Simulation summary

OsPt deposited on a-ZrO2 by DFT (r2SCAN) (remark: a learned potential made the glass; this method failed a lab check: effective work function on HfO₂) => eWF 4.80 eV
PbTc deposited on a-ZrO2 by DFT (r2SCAN) (remark: a learned potential made the glass; this method failed a lab check: effective work function on HfO₂) => eWF 4.07 eV
Cr3Rh deposited on a-SiO2 by DFT (r2SCAN) (remark: a learned potential made the glass) => eWF 4.27 eV, work function Φ of the detached electrode 4.22 eV, work of adhesion W_ad for rigid separation 1.31 J/m²
Cr3Ta deposited on a-ZrO2 by DFT (r2SCAN) (remark: a learned potential made the glass; this method failed a lab check: effective work function on HfO₂) => eWF 4.04 eV
Al3Ti deposited on a-Al2O3 by DFT (r2SCAN) (remark: a learned potential made the glass; this method failed a lab check: effective work function on HfO₂) => eWF 3.79 eV
Sb3Zr on amorphous SiO2 by DFT (r2SCAN) (remark: a learned potential made the glass) => eWF 4.44 eV, work function Φ of the detached electrode 4.48 eV, work of adhesion W_ad for rigid separation 0.04 J/m²
FeTa deposited on a-HfO2 by DFT (r2SCAN) (remark: a learned potential made the glass; this method failed a lab check: effective work function on HfO₂) => eWF 3.71 eV
NbRh on amorphous HfO2 by DFT (r2SCAN) (remark: a learned potential made the glass; this method failed a lab check: effective work function on HfO₂) => eWF 3.90 eV
IrNi deposited on a-ZrO2 by DFT (r2SCAN) (remark: a learned potential made the glass; this method failed a lab check: effective work function on HfO₂) => eWF 4.65 eV
Ru3Lu deposited on a-HfO2 by DFT (r2SCAN) (remark: a learned potential made the glass; this method failed a lab check: effective work function on HfO₂) => eWF 3.81 eV
MgMo on amorphous Al2O3 by DFT (r2SCAN) (remark: a learned potential made the glass; this method failed a lab check: effective work function on HfO₂) => eWF 3.40 eV
V deposited on a-Al2O3 by DFT (r2SCAN) (remark: a learned potential made the glass; this method failed a lab check: effective work function on HfO₂) => eWF 3.80 eV
LuNb deposited on a-Al2O3 by DFT (r2SCAN) (remark: a learned potential made the glass; this method failed a lab check: effective work function on HfO₂) => eWF 3.47 eV
CrPt deposited on a-SiO2 by DFT (r2SCAN) (remark: a learned potential made the glass) => eWF 4.47 eV, work function Φ of the detached electrode 4.50 eV, work of adhesion W_ad for rigid separation 1.12 J/m²
Hf3Zn deposited on a-SiO2 by DFT (r2SCAN) (remark: a learned potential made the glass) => eWF 3.78 eV, work function Φ of the detached electrode 3.69 eV, work of adhesion W_ad for rigid separation 2.02 J/m²
La3Hf deposited on a-HfSiO4 by DFT (r2SCAN) (remark: a learned potential made the glass; this method failed a lab check: effective work function on HfO₂) => eWF 3.66 eV
CaV on amorphous ZrO2 by DFT (r2SCAN) (remark: a learned potential made the glass; this method failed a lab check: effective work function on HfO₂) => eWF 3.53 eV
BeIr deposited on a-SiO2 by DFT (r2SCAN) (remark: a learned potential made the glass) => eWF 4.31 eV, work function Φ of the detached electrode 4.42 eV, work of adhesion W_ad for rigid separation 1.72 J/m²
Zr3Pt on amorphous HfO2 by DFT (r2SCAN) (remark: a learned potential made the glass; this method failed a lab check: effective work function on HfO₂) => eWF 3.48 eV
Tc3Y deposited on a-ZrO2 by DFT (r2SCAN) (remark: a learned potential made the glass; this method failed a lab check: effective work function on HfO₂) => eWF 3.68 eV
GaZr deposited on a-SiO2 by DFT (r2SCAN) (remark: a learned potential made the glass) => eWF 3.88 eV, work function Φ of the detached electrode 3.78 eV, work of adhesion W_ad for rigid separation 1.17 J/m²
Al3Ta deposited on a-ZrO2 by DFT (r2SCAN) (remark: a learned potential made the glass; this method failed a lab check: effective work function on HfO₂) => eWF 3.65 eV
Ti3Al on amorphous Al2O3 by DFT (r2SCAN) (remark: a learned potential made the glass; this method failed a lab check: effective work function on HfO₂) => eWF 3.77 eV
Sc3Pt on amorphous SiO2 by DFT (r2SCAN) (remark: a learned potential made the glass) => eWF 3.25 eV, work function Φ of the detached electrode 3.04 eV, work of adhesion W_ad for rigid separation 3.00 J/m²
MnTi on amorphous Al2O3 by DFT (r2SCAN) (remark: a learned potential made the glass; this method failed a lab check: effective work function on HfO₂) => eWF 3.62 eV
W3Ta deposited on a-HfO2 by DFT (r2SCAN) (remark: a learned potential made the glass; this method failed a lab check: effective work function on HfO₂) => eWF 3.81 eV
Pt3Si on amorphous HfSiO4 by DFT (r2SCAN) (remark: a learned potential made the glass; this method failed a lab check: effective work function on HfO₂) => eWF 5.16 eV
FeTc deposited on a-Al2O3 by DFT (r2SCAN) (remark: a learned potential made the glass; this method failed a lab check: effective work function on HfO₂) => eWF 4.36 eV
AgMo deposited on a-SiO2 by DFT (r2SCAN) (remark: a learned potential made the glass) => eWF 3.92 eV, work function Φ of the detached electrode 3.95 eV, work of adhesion W_ad for rigid separation 0.322 J/m²
AuMg deposited on a-Al2O3 by DFT (r2SCAN) (remark: a learned potential made the glass; this method failed a lab check: effective work function on HfO₂) => eWF 3.44 eV
Cd3Ti deposited on a-ZrO2 by DFT (r2SCAN) (remark: a learned potential made the glass; this method failed a lab check: effective work function on HfO₂) => eWF 3.84 eV
W3N deposited on a-HfSiO4 by DFT (r2SCAN) (remark: a learned potential made the glass; this method failed a lab check: effective work function on HfO₂) => eWF 4.32 eV